First-principles data

crystal; space group; case; method; remark; result
InP; -; Ta on the In site, most stable configuration of each charge state; DFT-HSE06; -; "relaxation volume (charge +2, Fermi level at the valence band top) 0.7 Å³; relaxation volume (charge +2, Fermi level at the conduction band bottom) 29.0 Å³; slope of the formation energy with tensile biaxial strain in the (001) plane (charge +2, Fermi level at the valence band top) -3 meV/%; slope of the formation energy with tensile strain under uniaxial stress along [110] (charge +2, Fermi level at the valence band top) -1 meV/%"
Ru(0001) slab with H adatoms in threefold fcc sites at full monolayer coverage; -; "C atom (in C8H22N2Si; bonded to 3 H and C; C-C 1.52 Å; one of 5 alike) of reacted SiH2(NHtBu)2 (turned into C8H23N2Si (with H from the slab, on Ru)), 0.63 nm⁻² coverage"; RPBE ΔSCF on r2SCAN+rVV10 geometries; "not checked against measurements; other products may be lower; the hole is probably overscreened in this small cell"; core-level C 1s binding-energy shift (relative to C bonded to 3 H and C in gaseous SiH2(NHtBu)2, after adding the adsorbate-free surface's work function) 0.09 eV
pristine Ir(111); -; band of the umbrella of GeH3 bonded to Ir (one mode per cell) at the reacting site after the step GeH4 → GeH3* + H*, A_cell = 1.0 nm²; rev-vdW-DF2; "such values missed their lab check in r2SCAN+rVV10; the product may have lower forms"; harmonic wavenumber 746 cm-1
the reaction SiH3N(CH3)2* → N(CH3)2* + SiH3* on Si-terminated MnP-type RhSi(011) (axes b < a < c) precovered with 3.8 CH2CHCH2 per nm²; -; 1.58 nm² cell; rev-vdW-DF2; "this method missed its lab check on clean surfaces' barriers; the layer rearranges into a higher form than its reference, and a lower one may exist; an adsorbed state may be short-lived; it may split as it lands; the layer has a lower arrangement that the search missed; only an estimate, as no saddle converged"; activation barrier from the adsorbed reactant 0.12 eV
ordered Hf0.5Zr0.5O2; Pc, no. 7; F on the O site paired with F on the O site, polar orthorhombic phase, Hf and Zr in alternate (001) planes, charge +1, spin 1/2, on the O site with 1 Hf and 2 Zr at a mean 2.11 Å and the O site with 2 Hf and 1 Zr at a mean 2.11 Å, about C1 symmetry, nucleus: O with 2 Zr at 2.13 to 2.14 Å and 2 Hf at 2.13 to 2.28 Å, 2.13 Å from the atom with the most spin; PBEsol on HSE06 geometries; this charge is never the stable one; "isotropic ¹⁷O hyperfine coupling a -0.58 MHz; axial ¹⁷O hyperfine coupling b (A∥ = a + 2b) -5.10 MHz; quadrupole coupling eQVzz/h of ¹⁷O 0.90 MHz; net spin on the atom (in its Voronoi cell) 0.061 electrons"
Al; Fm-3m; S on Al's site at the coherent twin boundary on (111), relative to its site in the bulk; PBEsol on rescaled r2SCAN geometries (VASP); "not checked against measurements; a lower structure may be missing"; "site energy (0.0 Å from the fault's middle, in hexagonal stacking) -0.165 eV; site energy (2.3 Å from the fault's middle, in cubic stacking) -0.051 eV"
MoF6* dissociation into MoF5* and F* on the Si-terminated (112) surface of tetragonal MoSi2 with 4.8 preadsorbed I atoms per nm²; -; lateral cell area: 1.24 nm²; harmonic transition-state theory on RPBE//rev-vdW-DF2; "the surface itself rearranges; the layer rearranges into a higher form than its reference, and a lower one may exist; any barrier to entering the layer is left out; may be too fast, as any rise to the separated fragments isn't counted"; log10 of the reaction probability per collision from the gas (300 °C, if the layer doesn't block it) -8.7
gaseous TaO2Br; -; name: bromodioxotantalum; binary-encounter-Bethe (BEB) theory on G0W0 levels//ωB97X-D3(BJ); not checked against measurements; "total electron-impact ionization cross section at 100 eV 11.5 Å²; total electron-impact ionization cross section at 200 eV 9.35 Å²; total electron-impact ionization cross section at 500 eV 5.60 Å²; total electron-impact ionization cross section at 1000 eV 3.42 Å²"
bare Si(001) slab with the (2×1) reconstruction; -; band of the rock of SiH2 bonded to Cl and Ge (one mode per cell) at the reacting site after the step SiH3Cl(g) → SiH2Cl* + H* (at the two atoms of one dimer (bare Si and bare Ge)), A_cell = 2.4 nm²; DFT-PBEsol; the product may have lower forms; harmonic wavenumber 444 cm-1
TMS-functionalized α-cristobalite SiO2(101) with 2.4 O-TMS and 2.4 OH per nm²; -; "S atom (in COS; bonded to C) of reacted COS (turned into C2H3OS (with CH3 from the slab, on Si)), 0.61 nm⁻² coverage"; PBEsol ΔSCF on r2SCAN+rVV10 geometries; "not checked against measurements; one of several forms of this termination; other products may be lower"; core-level S 2p3/2 binding-energy shift (relative to S bonded to C in gaseous COS) -3.50 eV
amorphous Ga2O3; -; Ga atom (bonded to 6 O at 1.90 to 2.26 Å), defect-free, quenched sample 6; r2SCAN with semicore states; "such values missed their lab check; a learned potential made the glass"; quadrupole coupling C_Q of ⁷¹Ga -16.5 MHz
amorphous GaZnO_x (Ga/Zn = 1/1); -; "O atom (bonded to 2 Ga and 1 Zn; 2.74 Å from the defect) at interstitial H (charge -1; as H on metal; nearest metals Zn at 1.6 Å, Zn at 1.7 Å, Ga at 3.2 Å, Ga at 3.2 Å and Ga at 3.5 Å)"; DFT-r2SCAN; "not checked against measurements; a learned potential made the glass; usually not the lowest form at this charge; includes a lasting rearrangement of the glass; without the cell's charged background, about 0.2 eV higher per unit of positive charge; with the core hole its sign may differ"; "initial-state O 1s binding-energy shift (relative to its element's mean in the defect-free film) 0.18 eV; initial-state O 1s binding-energy shift (relative to the same atom without the defect) 0.33 eV"
an O vacancy with added S near the interface of amorphous Al2O3 on amorphous In3GaZn2O8; -; 0.4 Å into the amorphous Al2O3 from interface 1; HISS; "one site in one model; a metastable level in HSE06; the passivant doesn't stay bonded at the defect; its depth differs with its charge; the same calculation in HSE06 missed its lab check"; transition level above valence band of amorphous In3GaZn2O8 (+4/+3) 3.17 eV
cubic C; Fd-3m, no. 227; interstitial oxygen atom at a pure-edge Lomer dislocation, Burgers vector 1/2⟨110⟩, line along ⟨110⟩, glide plane (001), core structure: 5/7 ring, one defect per 10.1 Å of line; DFT-r2SCAN; "this method missed its lab check in Si; the crystal between the cell's cores is strongly sheared"; binding energy to the dislocation (positive if they attract, charge 0) 7.87 eV
alpha-Al2O3; R-3c, no. 167; Y on the Al site paired with C on the Al site, in the q = +1 charge state; DFT-r2SCAN; -; "Bader charge of O (one atom 4.1 Å from the defect's centre) -1.67 e; Bader charge of Al (one atom 4.2 Å from the defect's centre) 2.50 e; Bader charge of Al (one atom 4.4 Å from the defect's centre) 2.51 e"
baddeleyite-type HfO2; -; H interstitial paired with a Hf vacancy, spin-polarized, total moment 0 μB at charge state +1 and 1 μB at charge state 0, not the lowest-energy structure but a metastable one at charge state +1; HISS; "may be a broken-symmetry spin state; the host itself traps this carrier about as well; this method missed its lab check"; "transition level above valence band (+1/0) 0.68 eV; transition level below conduction band (+1/0) 5.90 eV"
β-Si3N4(0001) covered with NH2 (6.0 nm⁻²) and NH (6.0 nm⁻²); -; "band of the rock of CH3 bonded to N (mixed with the antisymmetric N-C stretch of CH3 bonded to N; the 4th highest in wavenumber of 4 such; one mode per cell) at the reacting site after the step N-H* + SiMe3(NMe2) → N-SiMe2(NMe2)* + CH4, A_cell = 1.5 nm²"; rev-vdW-DF2; "such values missed their lab check in r2SCAN+rVV10; the product may have lower forms"; harmonic wavenumber 1046 cm-1
hexagonal AlV2C; P6_3/mmc, no. 194; Au diffusion via vacancies, replacing aluminum, with an aluminum-site vacancy as its partner; DFT-r2SCAN; "not checked against measurements; activation energies built on it missed their lab check"; "migration barrier (within the (001) plane) 0.79 eV; top of the highest hop in which the guest moves (above the lowest guest-vacancy pair) 0.72 eV"
amorphous InZnO_x (In/Zn = 1/5); -; "O atom (bonded to 4 Zn; 2.92 Å from the defect) at interstitial H (charge -1; as a hydroxyl; nearest metals Zn at 2.4 Å, Zn at 2.4 Å, Zn at 2.7 Å, Zn at 2.7 Å and Zn at 3.0 Å)"; DFT-r2SCAN; "not checked against measurements; a learned potential made the glass; it may ionize in a larger cell; metals trap two of the electrons, and in HSE06 such forms are almost never as stable as charge +1; includes a lasting rearrangement of the glass; without the cell's charged background, about 0.2 eV higher per unit of positive charge; with the core hole its sign may differ"; "initial-state O 1s binding-energy shift (relative to its element's mean in the defect-free film) 0.03 eV; initial-state O 1s binding-energy shift (relative to the same atom without the defect) 0.04 eV"
amorphous InZnO_x (In/Zn = 2/1); -; O atom (bonded to 3 In and 1 Zn at 2.08 to 2.36 Å), melt-quench model no. 5, without defects; r2SCAN with semicore states; "such values missed their lab check; a learned potential made the glass"; quadrupole coupling C_Q of ¹⁷O 3.17 MHz
GaAs; -; H interstitial paired with Si on the Ga site, most stable configuration of each charge state; DFT-HSE06; -; "change in formation energy at a hydrostatic volume change of -1.5% (charge 0) -11 meV; change in formation energy at a hydrostatic volume change of +1.5% (charge 0) 9 meV; change in formation energy at -2% biaxial strain in the (001) plane in the most favourable orientation (charge 0) -18 meV; change in formation energy at +2% biaxial strain in the (001) plane in the most favourable orientation (charge 0) 13 meV; change in formation energy at -1% strain under uniaxial stress along [110] in the most favourable orientation (charge 0) -8 meV; change in formation energy at +1% strain under uniaxial stress along [110] in the most favourable orientation (charge 0) 0 meV"
cubic Co; Fm-3m, no. 225; P_i diffusion, ferromagnetic, 1 bar P2, assuming a dilute solution and no compound formation; r2SCAN + harmonic transition-state theory on rescaled RPBE geometries and vibrations; "not checked against measurements; this functional tends to overestimate metals' moments"; "log10 of the permeability in atoms/(m s) (100 °C) -17.1; log10 of the permeability in atoms/(m s) (400 °C) -1.3; log10 of the permeability in atoms/(m s) (800 °C) 6.1"
bare GeO2 rutile (110); -; etch step NF3(g) → F (on 1 Ge) + NF2 (on 1 O) (NF3 breaking its N-F bond), 1.07 nm² slab model; HSE06-D3(BJ)//r2SCAN+rVV10; "not checked against measurements; sensitive to the slab's thickness"; "adsorption energy before reaction (negative if bound) -0.20 eV; reaction energy (from the separated reactants to the product) -1.66 eV"
amorphous InGaZnO4 with 6.9 OH per nm²; -; "band of the bend of OH bonded to Ga and In (the 3rd highest in wavenumber of 3 such; one mode per cell) at the reacting site after the step O-H* + MoO2Cl2 → O-MoO2Cl* + HCl, 1.2 nm² cell"; rev-vdW-DF2; "not checked against measurements; one small patch, and a learned potential made the glass; the product may have lower forms"; infrared intensity (per cell, field normal to the surface) 3.0 km/mol
wurtzite InN; P63mc; Hf on In's site, charge +1, no free-carrier scattering, 1e20 defects/cm³, averaged over directions; HSE06 (partly with r2SCAN force constants) + T-matrix and Boltzmann transport; "the same calculation in r2SCAN missed its lab check on dopants that give free carriers; the defect's scattering is probably a little low"; lattice thermal conductivity at 300 K (with only the defect's force-constant change) 98.7 W/(m K)
SiO2 on polar 4H-SiC surfaces; -; "added F atom (bonded to 2 Si at 1.69 to 1.84 Å with an angle of 167°; 1.0 Å into the amorphous SiO2 from the interface at the Si face (0001) of 4H-SiC) at an O vacancy with added F (charge +1; 0.9 Å into the amorphous SiO2 from the interface at the Si face (0001) of 4H-SiC) in a stack"; HSE06 ΔSCF; "atoms' shifts narrowly missed their lab check; one small model of the interface"; core-level F 1s binding energy (from the valence band maximum of 4H-SiC, calibrated to one measured line) 687.43 eV
aqueous cleavage of the Si-P bond of SiH2(OH)-PH2 (a cluster model of phosphorus-doped silicon) by water (helped by NH3); -; microsolvated by 3 extra waters, 1 mol/L etchant, associative route; DLPNO-CCSD(T)/CBS//B3LYP-D4 plus ωB97M-V/SMD solvation; this method missed its lab check; "Gibbs energy barrier at 25 °C (largest rise from the reactants or any minimum reached first) 59.9 kJ/mol; log10 of the Eyring rate per bond in s⁻¹ (25 °C, 1 mol/L of etchant) 2.3"
V_Al near the interfaces of SiO2 on polar-terminated Al0.25Ga0.75N; -; 0.6 Å into the Al0.25Ga0.75N from interface 1, the metal face, (0001), of Al0.25Ga0.75N against SiO2, at a site bonded to 3 N + 1 O; DFT-r2SCAN; "one site in one model; the same calculation in HSE06 missed its lab check"; "transition level above valence band of Al0.25Ga0.75N (-1/-2) 1.52 eV; transition level above valence band of Al0.25Ga0.75N (-2/-3) 2.29 eV"
V_O with added Cl near the a-Al2O3/a-SiO2 interface; -; at a depth of 1.2 Å in amorphous Al2O3 from interface 1; DFT-HSE06; "one site in one model; this method missed its lab check"; isotropic Al-27 hyperfine coupling of the atom with the most spin (charge state 0) 650.4 MHz
HCOO adsorbed on Mo(321) with a precoverage of 1.2 C6H6 nm⁻²; -; lateral cell area: 1.67 nm²; RPBE//rev-vdW-DF2; the same calculation in rev-vdW-DF2 missed its lab check on clean surfaces; formation energy (against H2O(g), CH4(g) and H2(g)) 0.38 eV
HF2⁻-induced Si–H bond rupture in Si(SiH3)3-H (a molecular model of silicon) in aqueous media; -; microsolvated by 6 extra waters, 1 mol/L etchant, associative route; ωB97M-V/SMD//B3LYP-D4; this method missed its lab check; "electronic energy of the reactant complex relative to the separated reactants -19.7 kJ/mol; electronic energy of the first transition state relative to the separated reactants (Si-F forms) 32.7 kJ/mol; electronic energy of the intermediate relative to the separated reactants (adduct) 24.4 kJ/mol; electronic energy of the second transition state relative to the separated reactants (Si-H breaks and 2 H transfers) 69.5 kJ/mol; electronic energy of the product complex relative to the separated reactants -56.7 kJ/mol"
reaction CuH* → Cu* + H* on Al/Cu-terminated η2-CuAl(001) (axes b < c < a); -; -; harmonic transition-state theory on optB88-vdW//rev-vdW-DF2; the same calculation in rev-vdW-DF2 missed its lab check on barriers; "log10 of the forward rate constant in s⁻¹ (200 °C) 3.0; log10 of the forward rate constant in s⁻¹ (300 °C) 4.8; log10 of the forward rate constant in s⁻¹ (400 °C) 6.1; log10 of the backward rate constant in s⁻¹ (300 °C, per site at unit coverages) 8.5"